formula & symmetry & system & theory & remark & result \\
\hline
Ca$_{3}$STe$_{2}$ & P$\bar{3}$m1, No. 164 & - & BLYP & - & calculated E$_{g}$ 1.50 eV \\
AlNiPt$_{2}$Co$_{2}$ & P4mm, No. 99 & (110) slab, 3.8 Å film & LDA & doubtful & spin polarisation of the electronic states near the Fermi level -62.21 % \\